Calculated properties

the gas-phase dissociation GeH2(SMe2) → GeH(SMe2) + H
functional: B2GP-PLYP-D3(BJ)//ωB97X-D3(BJ)
remark: not checked against measurements
BDE(0 K): 2.89 eV